First-principles data

Task: estimate the r2SCAN result for monoclinic Rh1 Ti5 (No. 12) (+3.38% shear strain between [001] and [010]).
Answer: average DOS within approximately ±0.2 eV of the Fermi level 1.327 states/eV per atom, strain energy 3.813 meV atom⁻¹ and τ_shear 2.260 GPa

Task: estimate the HSE06 result for In2LaPt (Cmcm) (on the lattice of Mg2LaPt).
Answer: calculated bandgap 0.00 eV

Task: estimate the PBEsol result for triclinic C14H18Br2At2N2 (No. 2) (+1.5% uniaxial strain along [100]) (remark: doubtful).
Answer: harmonic mean of the directional hole effective masses 3.732 m_e

Task: estimate the WC result for trigonal La1 O6 Rh2 (No. 162).
Answer: net spin moment 0.30 μB/atom

Q: What does rMS-RPBEl give for tetragonal Pd4 Sc3 Ti1 (No. 139)?
A: The average DOS within approximately ±0.2 eV of the Fermi level is 0.830 states/eV per atom.

Task: estimate the HSE06 result for LaLiGa (P63/mmc).
Answer: calculated bandgap 0.00 eV

Q: What does r2SCAN give for tetragonal ordered Si0.25Ge0.75 (No. 115)?
A: The average volume per atom is 22.0 Å³/atom.

Q: What does PBEsol give for InGaSb2 (P3m1)?
A: The average volume per atom is 31.6 Å³/atom.